Relaxed structures from a DFT study of these cases:
- a (100) superlattice of anatase TiO2 and GeO2; 2 and 2 cation planes in turn, stress-free
- rutile GeO2; stress-free

They can include metastable forms, forms that only their symmetry keeps from distorting, and reference structures, such as a clean host or a free molecule. Many lattices were held, and may come from another functional. Learned potentials proposed many of the starting structures, and made any amorphous part.

A crystal, started in the anatase structure (GeTiO4), relaxed in PBEsol with the lattice free:
{"group": "Pmna", "cell": {"a": 3.773, "b": 7.462, "c": 9.322}, "sites": [["Ge", "4h", 0, 0.1217, 0.8744], ["O", "4h", 0, 0.122, 0.6711], ["O", "4h", 0, 0.1246, 0.0782], ["O", "4h", 0, 0.3723, 0.9137], ["O", "4h", 0, 0.3734, 0.3344], ["Ti", "4h", 0, 0.3795, 0.1276]]}

A crystal, started in the anatase structure (GeTiO4), relaxed in r2SCAN+rVV10 with the lattice free:
{"group": "Pmna", "cell": {"a": 3.764, "b": 7.454, "c": 9.27}, "sites": [["Ge", "4h", 0, 0.1218, 0.8741], ["O", "4h", 0, 0.1218, 0.6701], ["O", "4h", 0, 0.1235, 0.0791], ["O", "4h", 0, 0.3715, 0.9124], ["O", "4h", 0, 0.3729, 0.3353], ["Ti", "4h", 0, 0.3783, 0.1268]]}

A crystal, started in the anatase structure (GeTiO4), relaxed in LDA with the lattice free:
{"group": "Pmna", "cell": {"a": 3.739, "b": 7.4, "c": 9.25}, "sites": [["Ge", "4h", 0, 0.1219, 0.8744], ["O", "4h", 0, 0.1222, 0.6707], ["O", "4h", 0, 0.1243, 0.0787], ["O", "4h", 0, 0.372, 0.9135], ["O", "4h", 0, 0.3733, 0.3347], ["Ti", "4h", 0, 0.3791, 0.1275]]}
